First-principles data

H₂SO₄-induced rupture of the Zn–O bond of Zn(OH)(H₂O)₂–OZn(OH)(H₂O)₂ in aqueous medium (cluster representing an oxide of In, Ga, Zn or Sn, like IGZO or ITO), microsolvated by 3 additional waters, etchant at 1 mol L⁻¹ with its components already associated, alternative to the lowest-energy path found, new group first adds to the metal | PBE0-D3(BJ)/SMD//B3LYP-D4 (remark: this method missed its lab check; the metal has fewer neighbors than in many solids, so may react far more easily than its film; the metal may hold too few waters; ωB97M-V's barriers on metals are below measured ones; forms with a further bridge, which can be much lower, were left out) | Δ‡G at 25 °C (greatest increase from the reactants or any preceding local minimum) 43.5 kJ/mol
SiFI₂ on Si-terminated RhSi(011) (MnP prototype, axes b < a < c) | rev-vdW-DF2 (remark: this method missed its lab check; some starts fell apart, so it may be short-lived) | formation energy (gas-phase reference states: HF, SiH₄, HI, H₂) -4.23 eV
GaAs (F-43m) with 6.25% of the Ga atoms replaced by Be (1.4×10²¹ cm⁻³), non-SOC calculation, ordered array of neutral impurities, host at its undoped r2SCAN lattice constants | TASK on r²SCAN geometries (remark: not checked against measurements) | number of free holes per dopant atom 1
SiO2 on Si3N4 (model 2), N atom (bonded to 1 H at 1.01 Å and 2 Si at 1.69 to 1.71 Å; 1.0 Å into the amorphous Si3N4 from the interface) in a stack | HSE (remark: one small model of the interface) | ground-state intrinsic atomic orbital charge q_IAO of N -1.06 e